Simulation summary

Within r²SCAN, a self-trapped hole in Ba2LaAg5S6 (C2/m) (remark: no self-trapped carrier was found) is found to have a trapping energy E_trap of 0.00 eV. A Zn vacancy (V_Zn) in Mg2ZnO3 (Cmc21) was studied in r2SCAN with HSE06 band edges, where its zero-phonon line (ZPL) for electron capture at q = -1 equals 1.50 eV, its reorganisation energy λ for electron capture by a centre of charge -1 equals 0.97 eV, its mean energy of the phonons coupled to electron capture by a center of charge -1 equals 61 meV, its HR factor S, lower limit (e⁻ capture, charge state -1) equals 15.9 and its classical nonradiative multiphonon (NMP) barrier for electron capture in charge state -1 equals 0.07 eV. Within r2SCAN+rVV10, the C4H7N8NaO3(100) surface (P-1) (terminated by H over HON, from the bulk band edges) is found to have a valence band maximum below the vacuum level of 6.5 eV. PbO (Pbcm) was studied in r2SCAN+rVV10, where its χ (monolayer) equals 1.92 eV, its single-layer thickness (outermost atoms, center to center) equals 2.72 Å, its layer-to-layer distance in the crystal equals 5.93 Å and its minimum interatomic separation between neighbouring layers equals 3.82 Å.